DFT results

We ran HSE on In$_5$Ga$_2$Sb$_7$ (No. 119) (remark: doubtful: it includes the strain energy of another functional's geometry) and found that its E$_f$ is -0.2 eV/atom.